uncovered (0001) face of ruthenium, Cl atom (bonded to Mo) of intact adsorbed MoCl5, adsorbate coverage of 0.99 per nm² by RPBE ΔSCF on r²SCAN+rVV10 geometries (remark: its lab check passed, but had no case like this; a charge-transfer final state, so the main line may lie higher) -> Cl 2p3/2 core-level binding energy relative to EF (calibrated against one experimental peak) 197.33 eV
α-cristobalite SiO₂(101) with 4.9 Q³ silanols/nm², Cl atom (in Cl3HfMgO; bonded to Hf) of the adsorbed product of the step Mg-O-H* + HfCl4 → Mg-O-HfCl3* + HCl (earlier: MgCp2 binds at O-H and loses Cp as CpH, then H2O replaces the grafted group's Cp with OH, releasing CpH), adsorbate coverage of 0.61 per nm² by PBEsol ΔSCF on r²SCAN+rVV10 geometries (remark: its lab check passed, but had no case like this; the product may have lower forms) -> Cl 2p3/2 XPS binding energy referred to the vacuum level of the surface before adsorption and calibrated to a single measured peak 204.87 eV